{"formula": "monoclinic WHf2Se3Te3", "sg": "Cm, no. 8", "case": "at p = 4 GPa", "xc": "rVV10", "density of states within about 0.2 eV of the Fermi level [states/eV per atom]": 0.471, "shear modulus (Hill average) [GPa]": 29.22, "Young's modulus (Hill average) [GPa]": 75.44, "Poisson's ratio (Hill average)": 0.291}
{"formula": "CoPt4Zn", "sg": "P4/mmm", "xc": "DFT-HSE06", "density of states within about 0.2 eV of the Fermi level [states/eV per atom]": 0.318, "spin polarisation near the Fermi level [%]": -6.54, "largest spin moment on one atom [μB]": 2.362}